Computed values

crystal & space group & case & theory & remark & result \\
\hline
Hf$_{2}$CSn & R$\bar{3}$m & Zr incorporated on the Hf sublattice, on 1 of 14 sublattice sites & GGA-PBEsol & - & energy of substitution -0.12 eV \\
HgAuS & C2/m & - & r2SCAN+rVV10 & doubtful & hole effective mass m$_{h}$* harmonically averaged over directions 0.394 m_0 \\